DFT results

1. TiV₂MoO₁₀ (space group P4mm): DFT-PBE bulk modulus 43 GPa
2. Hf₅Zr₃C₂N₆ (space group Pm): PET-OMAD-S (machine-learned potential) bulk modulus 246 GPa
3. LaNi₂SiGe (space group I4mm): SevenNet-0 (machine-learned potential) bulk modulus 113 GPa
4. LaYLuScO6 (space group R3): SevenNet-l3i5 (machine-learned potential) bulk modulus 114 GPa